compound & space group & system & functional & remark & highest Γ-point phonon frequency [cm-1] \\
\hline
Sr3HfTiO7 & I4mm & - & MACE-MPA-0 (machine-learned potential) & without LO-TO splitting & 702 \\
LiKTe & P4/nmm & +1% isotropic strain within the (001) plane & DFT-PBE & without LO-TO splitting & 320 \\
AlH3 & R-3c & at 1.5 GPa & WC & without LO-TO splitting & 1889 \\
Mn2PCl & R-3m & - & PET-OMat-S (machine-learned potential) & doubtful: it relaxed to a cell whose proportions differ from the given one's by over 8%; without LO-TO splitting & 352 \\
B3Al5N8 & Pm & - & SevenNet-0 (machine-learned potential) & without LO-TO splitting & 938 \\
Co5Ge2Si3 & P4/mmm & - & SevenNet-l3i5 (machine-learned potential) & without LO-TO splitting & 337 \\
Li2PbO2 & C2/c & - & DFT-PBE & without LO-TO splitting & 744 \\
HgCd2S2Se & P3m1 & -0.8% isotropic strain within the (0001) plane & DFT-r2SCAN & without LO-TO splitting & 286 \\
Ag2Na & Fd-3m & - & DFT-r2SCAN & without LO-TO splitting & 214 \\
NbLaBa2O6 & C2/m & - & DFT-r2SCAN & without LO-TO splitting & 763 \\
zincblende BSb & - & - & DFT-PBE & without LO-TO splitting & 586 \\
Sr2SbNbO6 & P4/mmm & - & PET-OMat-S (machine-learned potential) & without LO-TO splitting & 509 \\